First-principles data

cubic Au in Fm-3m, migration of a substitutional Nb impurity atom into a neighboring V_Au, jump vector (0, 0.5, 0.5) in fractional coordinates, jump length 2.92 Å by RPBE + a wind-force scattering model (remark: the same calculation in r2SCAN missed its lab check; not relaxed in its magnetic state; may depend on the cell's size) => electron-wind coefficient K, the wind's effective charge times the resistivity (negative if pushed along the electron flow) (current along the jump) -787 μΩ cm
gas-phase reaction GaEt3 + HF → GaEt2F + C2H6 by ωB97M-V//PBE0-D3(BJ) (remark: not checked against measurements; the barrier from the reactants' complex may be much higher) => activation enthalpy at 298 K (one step, from separated reactants) 9.6 kJ/mol, Gibbs energy of activation at 298 K and 1 bar (one step, from separated reactants) 52 kJ/mol, Gibbs energy of activation at 500 K and 1 bar (one step, from separated reactants) 80 kJ/mol, Gibbs energy of activation at 700 K and 1 bar (one step, from separated reactants) 109 kJ/mol
BeO (wurtzite), Zn content 41.7% of cation sites, fully relaxed, single Be28Zn20O48 SQS by r2SCAN+rVV10 => density 4.647 g/cm³, effective polar phonon frequency (perpendicular to c) 516 cm-1, effective polar phonon frequency (along c) 521 cm-1
bare, unpassivated amorphous InGaZnO4, reacted hexafluoroacetylacetone (enol) (split into C5HF6O2 (on In and Zn) and H (on O)), adsorbate coverage of 0.86 per nm² by r2SCAN on r2SCAN+rVV10 geometries (remark: one small patch, and a learned potential made the glass; other products may be lower) => shift of the vacuum level by the adsorbate (relative to the adsorbate-free surface) -0.44 eV
4H-SiC in P63mc, interstitial Li, 4H polytype, charge +1, no free-carrier scattering, 1e20 defects/cm³ by HSE06 (partly with r2SCAN force constants) + T-matrix and Boltzmann transport (remark: the same calculation in r2SCAN missed its lab check on dopants that give free carriers; the defect's scattering is probably a little low) => mean phonon-defect scattering rate (2 THz) 0.038 ns⁻¹, mean phonon-defect scattering rate (3 THz) 0.18 ns⁻¹, mean phonon-defect scattering rate (4 THz) 0.57 ns⁻¹, mean phonon-defect scattering rate (6 THz) 3.1 ns⁻¹, mean phonon-defect scattering rate (8 THz) 17 ns⁻¹, mean phonon-defect scattering rate (12 THz) 62 ns⁻¹
the reaction TiI* → Ti* + I* on Al-terminated γ-TiAl(110) by rev-vdW-DF2 => Ti-I distance in the transition state (breaking bond) 5.29 Å, magnitude of the transition state's imaginary frequency (rigid slab) 9 cm-1, net Bader charge on the adsorbate in the transition state -0.20 e, zero-point correction to the forward barrier -0.01 eV
a-InGaZnO (In:Ga:Zn = 1:1:2), O atom (bonded to 1 In, 1 Ga and 1 Zn; 3.29 Å from the defect) at an O vacancy (charge 0; the missing O was bonded to 2 Ga and 1 Zn; nearest metals Ga at 1.5 Å, Ga at 1.8 Å, Ga at 3.2 Å, Zn at 3.3 Å and Zn at 3.4 Å) by r2SCAN (remark: not checked against measurements; a learned potential made the glass; includes a lasting rearrangement of the glass; with the core hole its sign may differ) => initial-state O 1s binding-energy shift (relative to its element's mean in the defect-free film) -0.39 eV, initial-state O 1s binding-energy shift (relative to the same atom without the defect) 0.06 eV
a-InGaZnO (In:Ga:Zn = 3:1:1), O vacancy (charge +1; the missing O was bonded to 2 In, 1 Ga and 1 Zn; nearest metals Ga at 1.9 Å, In at 2.4 Å, In at 2.5 Å, Zn at 2.5 Å and In at 3.6 Å) by LAK on r2SCAN geometries (remark: not checked against measurements; a learned potential made the glass; it may ionize in a larger cell; this form is never the stable one in HSE06) => standard deviation of the whole ESR pattern from In, Ga and H hyperfine splittings 79.1 mT, standard deviation of the whole ESR pattern from In, Ga and H hyperfine splittings (without the nucleus that adds most) 45.0 mT, participation ratio of the spin (as a share of a cell of about 170 atoms) 0.065